Simulation summary

With DFT (r2SCAN), we obtain for Cl trapped at a vacancy of Ni in Ni3Si [Pm-3m] (Cl next to 4 Ni and 4 Si) a minimum Cl-Ni distance of 2.14 Å, a minimum Cl-Si distance of 2.76 Å and a Cl–vacancy distance (vacancy on the nearest ideal Ni site) of 0.67 Å. With B3LYP-D4/C-PCM, we obtain for the aqueous cleavage of the Ge-Si bond of Ge(OH)2-Si on an edge of a ten-atom cage cut from silicon and capped with H, as on a (100) face, with Si elsewhere (a cluster model of SiGe) by HF (3 added explicit waters, c(etchant) = 1 mol/L, along the associative path) (remark: this method missed its lab check; ωB97M-V's barriers for Ge and SiGe are far above those from measured etch rates) a rise in G at 25 °C evaluated between the same two points as the ωB97M-V barrier of 129.9 kJ/mol. Calculations on the bond-breaking step CH$_3$CH$_2$OH* → CH$_3$CH$_2$O* + hydrogen adatom on ruthenium (0001) with a preadsorbed CH$_3$ density of 5.9 nm⁻² (1.02 nm² of surface per periodic cell) with RPBE//rev-vdW-DF2 (remark: any barrier to entering the layer is left out) yield an apparent activation energy relative to the gas-phase reactant of 1.13 eV. Calculations on vacancy-assisted iron migration in orthorhombic molybdenum carbide (Mo$_2$C) [Pbcn] (on the Mo site, paired with a V_Mo, axes a < c < b) with optB86b-vdW on r2SCAN geometries yield a magnetic moment of Fe in the lowest-energy state of 1.63 μ_B. Calculations on anatase-phase TiO$_2$ (space group I41/amd) with 1.56% of the O atoms replaced by H (9.1×10²⁰ cm⁻³) (periodically repeated neutral dopants, lattice constants fixed at the undoped r2SCAN values, no SOC) with LAK on r2SCAN geometries (remark: the same calculation in HSE06 missed its lab check) yield a Drude effective mass in the c direction of the dopant-free host with the same number of electrons in rigid bands of 6.08 m₀ and a basal-plane (⊥ c) electron conductivity mass of the pristine host under equivalent rigid-band n-type doping of 0.635 m₀. Calculations on the reaction Cd* + 2 F* + 2 HNMe2(g) → Cd vacancy + Cd(NMe2)2(g) + 2 HF(g) at a top Cd atom (originally bonded to 7 F) on CdF2(111) (1.50 nm² cell) with RPBE//r2SCAN+rVV10 (remark: r2SCAN+rVV10 missed its lab check on which materials etch) yield an overall reaction energy, normalized per atom removed of 3.87 eV. Calculations on a nearest-neighbor La$_\text{Hf}$–Sn$_\text{Hf}$ pair in monoclinic HfO$_2$ (charge 0, spin 1/2, about C1 symmetry, nucleus: Sn with 6 O at 2.00 to 2.13 Å, part of the defect, 2.79 Å from the atom with the most spin) with r2SCAN on HSE06 geometries yield a ∫(ρ↑ − ρ↓) dV over the atom's Voronoi cell of -0.004 electrons. Calculations on an Ir$_\text{Ga}$ center in cubic gallium aluminum phosphide (Ga$_3$AlP$_4$) [P$\bar{4}$3m] (alloy with ordered site occupancies) with DD-RSH-CAM (remark: a lower state may be missing) yield an emission FWHM at 300 K for electron capture in charge state +1 of 0.28 eV. Calculations on a C atom (bonded to H and 2 C, and to 2 Co of the surface; one of 2 alike) of intact adsorbed RuCp2 on uncovered (0001) face of cobalt (θ = 1.19 nm⁻²) with r2SCAN ΔSCF on r2SCAN+rVV10 geometries (remark: not checked against measurements; partly dissociated, with a bond stretched by over 18%; at best metastable, as a reacted form is lower) yield a C 1s core-level shift relative to C bonded to H, 2 C and Ru in gas-phase RuCp2 (adsorbate-free surface's work function added) of -0.81 eV, an initial-state part of the C 1s shift (relative to C bonded to H, 2 C and Ru in gaseous RuCp2, after adding the adsorbate-free surface's work function) of 1.90 eV and a final-state (screening) part of the C 1s shift (relative to C bonded to H, 2 C and Ru in gaseous RuCp2, after adding the adsorbate-free surface's work function) of -2.71 eV. Calculations on a nearest-neighbor As$_\text{N}$–Zn$_\text{Ga}$ pair in wurtzite GaN [P6$_3$mc] (charge -1, atom: Ga with 3 N at 1.94 to 1.95 Å and 1 As at 2.24 Å, 2.2 Å from the defect) with PBEsol ΔSCF on r2SCAN geometries (remark: such values missed their lab check, which had only other elements) yield a Ga 2p core-level binding energy shift from the defect-free crystal of -0.56 eV. With binary-encounter-Bethe (BEB) theory on G0W0 levels//ωB97X-D3(BJ), we obtain for gaseous Sn(OH)3 (name: trihydroxotin) (remark: not checked against measurements) a 70 eV total electron ionisation (EI) cross-section of 9.77 Å², a 100 eV total electron ionisation (EI) cross-section of 9.75 Å², a 200 eV total electron ionisation (EI) cross-section of 8.07 Å², a 500 eV total electron ionisation (EI) cross-section of 4.90 Å² and a 1000 eV total electron ionisation (EI) cross-section of 3.01 Å². With PBEsol on r2SCAN geometries, we obtain for interstitial Fe in TaN [P-62m] (remark: not checked against measurements; may not be converged with the cell's size) an E$_{sol}$(Fe) vs. bulk Fe of 5.97 eV. Calculations on a nearest-neighbor C$_\text{Al}$–Ca$_\text{Al}$ pair in corundum (Al$_2$O$_3$) (charge +1, spin 1/2, about C1 symmetry, nucleus: Ca with 6 O at 2.08 to 2.34 Å, part of the defect, 2.08 Å from the atom with the most spin) with DD-PBE0 on HSE06 geometries (remark: a lower, rearranged state exists) yield a quadrupole coupling constant e²qQ/h of ⁴³Ca of -5.04 MHz and a ∫(ρ↑ − ρ↓) dV over the atom's Voronoi cell of 0.017 electrons. Calculations on 4H-SiC (P63mc) with In on 0.781% of the C sites (3.8×10²⁰ cm⁻³) (periodic array of neutral dopants, site beside 4 Si (hexagonal), at the undoped r2SCAN lattice, site symmetry 3m, no spin-orbit coupling) with DFT (r2SCAN) (remark: not checked against measurements; another form is close in energy, and other methods may prefer it; one dopant per cell can't show mixed charge states) yield a free-carrier-to-dopant ratio n$_{free}$/N$_{dop}$ (carriers in host bands) of 0.00. Calculations on Br at the Cu(111)/TiN(111) coincidence interface with N-terminated TiN (area per solute 0.66 nm², supercell with 4:3 surface cells, rotation angle 30°, in-plane strains in TiN of -2.4% and -2.4%) with RPBE (remark: the same calculation in r2SCAN missed its lab check; an idealized interface, with no sites tried inside the TiN) yield a change in ideal work of separation per segregant atom, Rice-Wang thermodynamic model, segregant on the Cu fracture surface (negative if embrittling) of -3.43 eV. Calculations on an O atom (neighbours In at 2.12 Å (which has 4 O), In at 2.21 Å (6 O), In at 2.26 Å (5 O), In at 2.27 Å (6 O); 2.71 Å from the defect) at an O vacancy holding one H (charge 0; as H on metal; the missing O was bonded to 3 In; nearest metals In at 2.0 Å, In at 2.1 Å, In at 2.1 Å, Ga at 3.5 Å and In at 3.8 Å) in amorphous In-Ga-Zn oxide (In:Ga:Zn = 3:1:1) with DFT (r2SCAN) (remark: not checked against measurements; a learned potential made the glass; it may ionize in a larger cell; this form is never the stable one in HSE06) yield a contact hyperfine parameter for O-17 of -60.1 MHz, a smallest-magnitude principal value of the ¹⁷O hyperfine tensor of -50.7 MHz, a principal ¹⁷O HFCC (middle in magnitude) of -51.1 MHz and a principal ¹⁷O hyperfine coupling constant of largest magnitude of -78.3 MHz. Calculations on (001)-oriented polar orthorhombic ZrO$_2$ (space group Pca2_1) between short-circuited (110)-oriented molybdenum electrodes (8 cation planes thick, bcc Mo strained to fit the film, abrupt single-domain model, polarization counted from cubic fluorite, with 1/2 H added for each outermost cation at its top interface) with TASK on r2SCAN+rVV10 geometries (remark: not checked against measurements; such voltages were far off in lab checks, mostly with the wrong sign) yield a built-in voltage V$_{bi}$ (top minus bottom electron barrier, D = 0) of 0.02 V. With rev-vdW-DF2 on r2SCAN+rVV10 geometries, we obtain for one HCl molecule in organosilicate glass (SiCOH) with one methyl group to three Si (modelled as Si30C10O55H30) (at one cell's bottleneck, centred 1.07 Å from the nearest atom of the undisturbed glass, closest contact H to O 1.76 Å) (remark: not checked against measurements; the glass is a bond-switching model; one of the path's saddles is unconfirmed, so the barrier may be too low; the top is approximate, as no saddle converged) a permeation barrier (highest point on the lowest-barrier path through the glass, relative to the free gas) of 0.22 eV and a diffusion barrier (highest point on the lowest-barrier path through the glass, relative to the lowest-energy site) of 0.64 eV. Calculations on Ir(CH$_2$CHCH$_2$)$_3$* dissociation to Ir(CH$_2$CHCH$_2$)$_2$(CH$_2$CHCH)* + H* on O/Ir(111) with 5.0 O atoms/nm² (1.61 nm² of surface per periodic cell) with harmonic transition-state theory on r2SCAN+rVV10//rev-vdW-DF2 (remark: the same calculation in rev-vdW-DF2 missed its lab check on clean surfaces' barriers; the barrier may be far too high, as the top wasn't joined to the reactant; the barrier may be too low, as DFT didn't follow the whole path; no saddle, as the path falls straight to the products; may be too fast, as any rise to the separated fragments isn't counted) yield a log10 k$_f$(200 °C) in s⁻¹ of 11.6, a log10 k$_f$(300 °C) in s⁻¹ of 11.7 and a log10 k$_f$(400 °C) in s⁻¹ of 11.9. Calculations on an O atom (neighbours Ga at 1.91 Å (which has 4 O), Zn at 1.96 Å (4 O), Zn at 1.98 Å (3 O), Zn at 1.98 Å (3 O); 2.64 Å from the defect) at an O vacancy holding one H (charge +1; as H on metal; the missing O was bonded to 5 Zn; nearest metals Zn at 2.1 Å, Zn at 2.1 Å, Zn at 2.4 Å, Zn at 2.4 Å and Zn at 2.8 Å) in amorphous gallium zinc oxide with an atomic Ga:Zn ratio of 1:5 with LAK on r2SCAN geometries (remark: such values missed their lab check; a learned potential made the glass; the sign means little, as η is near 1) yield a ¹⁷O C_Q of -2.42 MHz and an EFG asymmetry parameter η of 0.94. With HSE06-D3(BJ)//r2SCAN+rVV10, we obtain for the etch step (*Si)2SiH2 → the surface without it + SiH2(g) (SiH2 leaving; once the site has reacted with 1 H2) on H-covered Si$_{0.5}$Ge$_{0.5}$(100) surface (2×1, 1 H on each dimer atom) (Si site, nearest neighbors before the step: H 1.49 Å, H 1.49 Å, Si 2.35 Å, Si 2.35 Å, bond broken: 2.35 Å, cell area: 1.22 nm²) (remark: r2SCAN+rVV10 missed its lab check on barriers; no saddle was found; one random arrangement of the alloy) an activation barrier of 5.02 eV. With DFT (r2SCAN), we obtain for Au on Nb's site in ferroelectric LiNbO3 [R3c] a net atomic charge of Au from Bader analysis, defect charge state 0 of 1.77 e, a net atomic charge of Au from Bader analysis, defect charge state -2 of 1.32 e, a net atomic charge of Au from Bader analysis, defect charge state -3 of 1.05 e and a net atomic charge of Au from Bader analysis, defect charge state -4 of 0.49 e. Calculations on (100) cleavage through a layer of substitutional Hf on Mo sites in cubic Mo [Im$\bar{3}$m] (Hf areal density 2.52 nm⁻², i.e. 1 per 4 in-plane primitive cells, uncharged cell, interlayer spacing 1.58 Å at the cut) with DFT (r2SCAN) (remark: r2SCAN probably overstates the clean faces' magnetism) yield a maximum local magnetic moment at a rigid opening of 2.2 Å of 0.86 μ_B and a largest magnetic moment on any atom after complete rigid separation of 1.12 μ_B. Calculations on a C$_\text{i}$ center in hexagonal Re [P6$_3$/mmc] (lowest-energy site, C coordinated by 6 Re) with DFT (r2SCAN) yield a ħω_min of the three C normal modes (frozen host) of 88 meV, a C vibrational energy ħω (middle of three modes, frozen host lattice) of 89 meV and a highest C vibrational frequency ħω in the rigid-lattice approximation of 89 meV.